Simulation summary

* bare Mo(110) surface, reaction [C6H5N]H* + SiH3(NiPr2) → [C6H5N]SiH3* + HNiPr2 (SiH3(NiPr2) = (diisopropylamino)silane) at a full inhibitor layer of aniline (bound by aniline → C6H6N* + ½ H2; 2.6 per nm²), supercell area 1.54 nm², p_gas = 10 Pa: transition-state theory on rev-vdW-DF2//r²SCAN+rVV10 (remark: not checked against measurements; an unconfirmed saddle; with estimated vibrations) log10 of the rate constant of the reaction from the adsorbed state in s⁻¹ (250 °C) -4.6
* β-Si3N4(0001) surface terminated with 6.0 NH2 and 6.0 NH per nm², band of the antisymmetric C-H stretch of CH3 bonded to C (2 modes per cell) at the reacting site after the step N-H* + Si(nPr)Cl3 → N-Si(nPr)Cl2* + HCl, 1.5 nm² surface cell: r²SCAN+rVV10 (remark: not checked against measurements; the product may have lower forms) infrared intensity (per cell, field normal to the surface) 28 km/mol
* a-SiO2 (4.1 OH/nm²), reaction O-H* + MoO2Cl2 → O-MoO2Cl* + HCl at a full inhibitor layer of (diethylamino)trimethylsilane (bound by SiMe3(NEt2) + H* → SiC3H9* + C4H11N; 2.8 per nm²), less one molecule per cell,, surface cell area 1.45 nm²: HSE06-D3(BJ)//r²SCAN+rVV10 (remark: not checked against measurements; one patch of a glass that a learned potential made; the slab has a lower form) transition-state energy (relative to the separated reactants) 0.20 eV, activation barrier (from the adsorbed state) 0.83 eV, reaction energy (from the separated reactants to the adsorbed products) -0.38 eV, reaction energy (from the separated reactants to the separated products) 0.02 eV
* thermal ALD of PtSi on Si-terminated PtSi(011) (axes b < a < c) from Pt(MeCp)(CH3)3, then Si2Cl6, then H2, doses: 10 Pa for 2 s then 100 Pa for 10 s then 100 Pa for 10 s, with 5 s purges: a mean-field microkinetic model on optB88-vdW//rev-vdW-DF2 (worse than guessing on published processes) (remark: this model missed its lab check; growth from the precursor alone may be false; the model has no sink for the precursor's carbon, so any that stays limits growth; saturation is unsure, as dense layers rebuild the surface; no growth of PtSi, with solid SiC favoured; that may be false, as this functional puts deposition too far uphill) net Pt growth per cycle (100 °C) 0.00 atoms/nm², net Si growth per cycle (100 °C) 0.00 atoms/nm²
* gas-phase dissociative ionization e⁻ + CoCp(CO)(PH3) → Co(CO)(PH3)⁺ + Cp + 2 e⁻: r²SCAN-D4//ωB97X-D3(BJ) (remark: not checked against measurements) thermochemical threshold energy at 0 K 10.06 eV
* clean TiN(100) surface, reaction HfCl4 → HfCl3* + Cl* at a full inhibitor layer of pyridine (bound by pyridine → C5H4N* + ½ H2; 4.5 per nm²), less one molecule per cell,, surface cell area 1.78 nm²: rev-vdW-DF2//r²SCAN+rVV10 (remark: not checked against measurements; an unconfirmed saddle; other bonds change too) transition-state energy (relative to the separated reactants) 0.08 eV, activation barrier (from the adsorbed state) 0.82 eV, shift of the transition-state energy by the inhibitor (inhibited less uninhibited surface, each at its best site) 1.75 eV
* m-HfO2, substitutional Te impurity at the O site (TeO), O site, CN = 3 (Hf), d_avg = 2.08 Å, M = 1 μB (q = +3), 0 μB (q = +2), metastable at q = +3: HSE06 hybrid DFT (remark: it has rearranged away from the named sites; one charge is never the lowest (negative U); such values missed their lab check) emission width at 0 K (electron capture at charge +3) 0.52 eV
* Mo(cyclo[CCHCHCHCHCH])(C6H6)* → Mo(C6H6)* + cyclo[CCHCHCHCHCH]* on Si-terminated Mo3Si(110): RPBE//rev-vdW-DF2 activation barrier from the adsorbed reactant 0.30 eV
* a-InZnO (In:Zn = 1:1), O atom (bonded to 3 In; 3.44 Å from the defect) at an O vacancy (charge +2; the missing O was bonded to 3 In and 1 Zn; nearest metals Zn at 2.1 Å, In at 2.2 Å, In at 2.5 Å, In at 2.7 Å and Zn at 3.4 Å): LAK on r²SCAN geometries (remark: such values missed their lab check; a learned potential made the glass) quadrupole coupling C_Q of ¹⁷O -2.40 MHz
* amorphous In-Ga-Zn oxide (In:Ga:Zn = 2:1:1), Zn atom (bonded to 4 O at 1.97 to 2.11 Å), defect-free, quenched sample 3: r²SCAN with semicore states (remark: such values missed their lab check; a learned potential made the glass) quadrupole coupling C_Q of ⁶⁷Zn 13.7 MHz
* reaction TiCpCl3(g) + 5/2 [AlCl3]2(g) + 15/2 H2(g) → Al3Ti(s) + AlCp(g) + AlCl3(g) + 15 HCl(g): rev-vdW-DF2 (remark: this method missed its lab check, putting depositions too far uphill) electronic reaction energy 19.13 eV, reaction free energy with each gas at 1 bar (200 °C) 14.71 eV, reaction free energy with each gas at 1 bar (300 °C) 13.82 eV, reaction free energy with each gas at 1 bar (400 °C) 12.95 eV
* H-terminated Ge(100)-(2×1) (one H per dimer atom), band of the antisymmetric deformation of CH3 bonded to N (12 modes per cell) at the reacting site after the step Ge-H* + Hf(NMe2)4 → Ge-Hf(NMe2)3* + HNMe2, 1.3 nm² surface cell: rev-vdW-DF2 (remark: not checked against measurements; the product may have lower forms) infrared intensity (per cell, field normal to the surface) 16 km/mol
* a-InGaZnO (In:Ga:Zn = 1:1:4), O atom (bonded to 2 Ga and 1 Zn; 2.90 Å from the defect) at an O vacancy holding two H (charge +2; as one H on metal and a hydroxyl; the missing O was bonded to 2 Ga and 1 Zn; nearest metals Ga at 1.8 Å, Zn at 1.9 Å, Ga at 2.0 Å, Ga at 3.2 Å and Ga at 3.4 Å): HSE06 on r²SCAN geometries (remark: such values missed their lab check; a learned potential made the glass) quadrupole coupling C_Q of ¹⁷O 4.96 MHz
* the gas-phase dissociative ionization e⁻ + SnF4(thf) → SnF3(thf) + F⁺ + 2 e⁻, thf: tetrahydrofuran: ωB97M-V//ωB97X-D3(BJ) (remark: not checked against measurements) thermochemical threshold energy at 0 K 22.22 eV
* a-Al2O3 (7.2 OH/nm²), MoCl5 adsorbed on a full inhibitor layer of butylphosphonic acid (bound by BuPO3H2 + OH* → PC4H10O3* + H2O; 5.4 per nm²), less one molecule per cell,, surface cell area 1.11 nm²: transition-state theory on HSE06-D3(BJ)//r²SCAN+rVV10 (remark: not checked against measurements; one patch of a glass that a learned potential made; the reference layer relaxed to a lower form; the slab has a lower form; with estimated vibrations) Arrhenius activation energy of molecular desorption (400 °C) 1.48 eV, log10 of the rate constant of molecular desorption in s⁻¹ (250 °C) 5.2, log10 of the rate constant of molecular desorption in s⁻¹ (400 °C) 8.4, log10 of the rate constant of molecular desorption in s⁻¹ (550 °C) 10.4
* amorphous phase of InGaZnO4 (270 K/ps quench), Zn atom (with a share of the trapped electrons; neighbours O at 1.99, 2.12 and 2.15 Å; nearest metal Zn at 2.50 Å; 1.81 Å from the defect) at an O vacancy holding one H (charge -1; as H on metal; the missing O was bonded to 1 In, 1 Ga and 2 Zn; nearest metals Zn at 1.7 Å, Zn at 1.8 Å, Ga at 1.8 Å, In at 2.6 Å and Zn at 3.3 Å): r2SCAN meta-GGA (remark: a learned potential made the glass; it may ionize in a larger cell; metals trap two of the electrons, and in HSE06 such forms are almost never as stable as charge +1) gain of s electrons in the atom's sphere (relative to the same atom without the defect) 0.09
* coherent epitaxial Pt film on Nb(110): r²SCAN+rVV10 lower principal misfit strain (positive if stretched) (against its own fcc (111)) -3.1 %, higher principal misfit strain (positive if stretched) (against its own fcc (111)) 18.7 %, biaxial misfit strain (positive if stretched) (against bcc (110) at the same volume per atom) 5.7 %
* bare Ru(0001) surface, reaction C6H17N2Si* + H2 → SiMe2(NMe2)2 + H* at a full inhibitor layer of bis(dimethylamino)dimethylsilane (bound by SiMe2(NMe2)2 → SiC6H17N2* + ½ H2; 1.9 per nm²), supercell area 1.57 nm², p_gas = 10 Pa: transition-state theory on r²SCAN+rVV10 (remark: this method missed its lab check on layers' densities and losses; the loss may only thin the layer; the reference surface relaxed to a lower form) log10 of the net rate per site in s⁻¹, ignoring competing reactions (150 °C) -0.1, log10 of the net rate per site in s⁻¹, ignoring competing reactions (250 °C) 0.6, log10 of the net rate per site in s⁻¹, ignoring competing reactions (350 °C) 1.1, log10 of the net rate per site in s⁻¹, ignoring competing reactions (450 °C) 1.4
* cyclo[CH2CHCHCHCH2CHCHCH]_ads → cyclo[CCHCH2CHCHCHCH2CH]_ads + H_ads at the rhodium (111) surface: harmonic transition-state theory on rev-vdW-DF2 (remark: this method missed its lab check on barriers) log10 of the forward rate constant in s⁻¹ (200 °C) 8.6, log10 of the forward rate constant in s⁻¹ (300 °C) 9.4, log10 of the forward rate constant in s⁻¹ (400 °C) 10.0, log10 of the backward rate constant in s⁻¹ (300 °C, per site at unit coverages) 8.7
* GaP, Ga-site vacancy (VGa), charge -1, spin 1, about C3v symmetry, nucleus: P with 3 Ga at 2.34 to 2.36 Å, with the most spin, mean of 3 alike: r²SCAN on HSE06 geometries (remark: the isotropic part lacks core polarization) isotropic ³¹P hyperfine coupling a 254 MHz, axial ³¹P hyperfine coupling b (A∥ = a + 2b) 69.5 MHz
* otherwise H-covered Si(001)-2×1, reaction SiH2(g) → SiH2* (addition to dangling bonds; the Si atom bridges the two sites) at the two atoms of one dimer (bare Si and bare Si), 2.36 nm² cell: HSE06-D3(BJ)//r²SCAN+rVV10 with a CCSD(T) cluster correction (remark: not checked against measurements; a structure isn't fully relaxed) reaction energy (from the separated reactants to the product) -3.52 eV
* gas-phase reaction Si(NMe2)3(NEtMe) → SiH(NMe2)3 + MeN=CHMe: ωB97M(2)//PBE0-D3(BJ) (remark: not checked against measurements) reaction enthalpy at 298 K 146.3 kJ/mol
* Ir(111) clean surface, reaction Pt(MeCp)Me3 → C9H15Pt* + H* (dissociative adsorption), 1.02 nm² supercell: RPBE//r²SCAN+rVV10 (remark: not checked against measurements) adsorption energy before reaction (negative if bound) 0.45 eV, reaction energy (from the separated reactants to the product) 0.63 eV, reaction energy (from the separated reactants to the product, at the best site found) 0.54 eV
* β-ZrF4(100), reaction Zr* + 4 F* + 3 Si(CH3)3(OCH3)(g) → Zr vacancy + ZrF(OCH3)3(g) + 3 SiF(CH3)3(g) at a top Zr atom (originally bonded to 6 F), 1.54 nm² cell: HSE06-D3(BJ)//r²SCAN+rVV10 (remark: r2SCAN+rVV10 missed its lab check on which materials etch) overall reaction energy per atom removed 2.78 eV